Computed values

At the r²SCAN+rVV10 level, Al1 Co3 Mn2 (010) (space group Cmmm, No. 65) (slab thickness = 11.9 Å) shows a surface energy of 3.1 J/m2.
According to SOGGA, the (10-10) surface of Pd2NiTe6 (space group P-31m) (17.9 Å film) (remark: doubtful: it includes the strain energy of another functional's geometry) has a surface energy of 0.7 J/m2.
According to r²SCAN+rVV10, Al3 Cu1 Nb2 (10-10) (space group P6_3/mmc, No. 194) (slab thickness = 8.8 Å) has a surface energy of 2.5 J/m2.
At the HSE06 hybrid DFT level, Ga4 Pt1 Y1 (110) (space group Cmcm, No. 63) (slab thickness = 12.2 Å) (remark: doubtful: it includes the strain energy of another functional's geometry) shows a surface energy of 1.3 J/m2.
According to MACE-MPA-0 (machine-learned potential), the (100) surface of Mo3CrC4 (space group Imm2) (5.7 Å film) has a surface energy of 2.8 J/m2.
According to optB88-vdW, N1 Sc2 Zn1 (001) (space group Cmcm, No. 63) (slab thickness = 8.8 Å) (remark: doubtful: it includes the strain energy of another functional's geometry) has a surface energy of 1.7 J/m2.
At the DFT-LDA level, the (100) face of palladium silicide (Pd2Si) (space group P4/nmm, No. 129) (slab thickness = 5.6 Å) (remark: doubtful: it includes the strain energy of another functional's geometry) shows a surface energy of 1.8 J/m2.
According to HSE06 hybrid DFT, Au1 Ge1 P2 (110) (space group I-42d, No. 122) (slab thickness = 5.9 Å) (remark: doubtful: it includes the strain energy of another functional's geometry) has a surface energy of 0.7 J/m2.
According to BEEF-vdW, Ir1 O3 Sr2 (100) (space group Immm, No. 71) (slab thickness = 3.6 Å) (remark: doubtful: it includes the strain energy of another functional's geometry) has a surface energy of 1.0 J/m2.
At the DFT (PBEsol) level, Ag1 Pd2 Sn1 (110) (space group Fm-3m, No. 225) (slab thickness = 4.5 Å) shows a surface energy of 1.1 J/m2.
At the optB88-vdW level, Ir3 V2 Zn1 (101) (space group P4/mmm, No. 123) (slab thickness = 10.7 Å) (remark: doubtful: it includes the strain energy of another functional's geometry) shows a surface energy of 2.7 J/m2.
At the PET-MAD-S 1.6 (machine-learned potential) level, the (010) surface of SrWGaO5 (space group C2/c) (9.1 Å film) shows a surface energy of 0.7 J/m2.
According to DFT (PBEsol), the (111) face of thorium disulfide (ThS2) (space group Fm-3m, No. 225) (slab thickness = 11.4 Å) has a surface energy of 0.5 J/m2.
According to rev-vdW-DF2, the (100) surface of SrPdZnSn2 (space group P4/nmm) (9.1 Å film) (remark: doubtful: it includes the strain energy of another functional's geometry) has a surface energy of 0.9 J/m2.
According to MS-PBEl, P1 Rh1 Ti1 (10-10) (space group P-62m, No. 189) (slab thickness = 5.4 Å) (remark: doubtful: it includes the strain energy of another functional's geometry) has a surface energy of 2.3 J/m2.
According to r²SCAN+SOC, Cr1 Fr1 Se2 (11-20) (space group R3m, No. 160) (slab thickness = 5.8 Å) has a surface energy of 0.4 J/m2.
At the r²SCAN+rVV10 level, the (11-20) surface of CrRu3 (space group P-6m2) (6.7 Å film) shows a surface energy of 3.5 J/m2.
At the PET-OMat-S (machine-learned potential) level, the (11-20) surface of SrCa2N2 (space group P-3m1) (5.9 Å film) shows a surface energy of 1.0 J/m2.
At the DFT (PBEsol) level, the (001) surface of MoNi2 (space group Cmcm) (6.2 Å film) shows a surface energy of 2.5 J/m2.
At the r2SCAN meta-GGA level, Au4 Ta1 (110) (space group I4/mmm, No. 139) (slab thickness = 6.2 Å) shows a surface energy of 1.4 J/m2.
At the r²SCAN+SOC level, Ga2 V3 (100) (space group P4/mbm, No. 127) (slab thickness = 9.8 Å) (remark: doubtful: it includes the strain energy of another functional's geometry) shows a surface energy of 2.6 J/m2.
According to r2SCAN meta-GGA, Cl1 K1 O1 Rb2 (100) (space group Cmcm, No. 63) (slab thickness = 4.1 Å) has a surface energy of 0.2 J/m2.
At the DFT (PBEsol) level, Co1 Ni1 Ti1 Zn1 (100) (space group I-4m2, No. 119) (slab thickness = 5.8 Å) shows a surface energy of 2.4 J/m2.
According to vdW-DF-C09, Br1 F3 Pd1 Rb2 (110) (space group Amm2, No. 38) (slab thickness = 3.6 Å) (remark: doubtful: it includes the strain energy of another functional's geometry) has a surface energy of 0.3 J/m2.
At the PET-MAD-S 1.6 (machine-learned potential) level, As1 Ca1 Zn1 (110) (space group C2/m, No. 12) (slab thickness = 11.6 Å) shows a surface energy of 1.0 J/m2.
According to PET-OMat-S (machine-learned potential), Al1 Co6 Ga5 (010) (space group Cmmm, No. 65) (slab thickness = 6.0 Å) has a surface energy of 1.4 J/m2.
According to BEEF-vdW, Ga1 Se2 Y1 (11-20) (space group R-3m, No. 166) (slab thickness = 4.0 Å) (remark: doubtful: it includes the strain energy of another functional's geometry) has a surface energy of 0.5 J/m2.
At the r²SCAN+rVV10 level, ordered Mg0.75Zn0.25O (100) (space group P4/nmm, No. 129) (slab thickness = 6.0 Å) shows a surface energy of 2.4 J/m2.
At the r2SCAN meta-GGA level, As1 Au1 Sr1 (110) (space group I4_1md, No. 109) (slab thickness = 4.6 Å) shows a surface energy of 0.7 J/m2.
At the PET-OMAD-S (machine-learned potential) level, Al4 Cu2 Ti1 (11-20) (space group R3m, No. 160) (slab thickness = 7.0 Å) shows a surface energy of 1.4 J/m2.
At the HSE06 hybrid DFT level, Co1 La1 Zn1 (10-10) (space group P-62m, No. 189) (slab thickness = 12.1 Å) (remark: doubtful: it includes the strain energy of another functional's geometry) shows a surface energy of 1.0 J/m2.
According to DFT (PBEsol), ordered TaW4.5Mo0.5 (10-10) (space group P-3m1, No. 164) (slab thickness = 11.6 Å) has a surface energy of 3.8 J/m2.